Formula & Symmetry & Theory & Remark & Formation energy [eV/atom] \\
\hline
LuAg4 intermetallic & I4/m & BEEF-vdW & doubtful: it includes the strain energy of another functional's geometry & -0.16 \\